Crystal	Symmetry	System	Method	Density of electronic states g(E) within roughly 0.4 eV on either side of the Fermi level [states/eV per atom]
O$_2$ZnZr$_4$	P2$_1$/m, monoclinic	point defect Zn$_\text{i}^{0}$, 28-atom cell	r2SCAN	0.492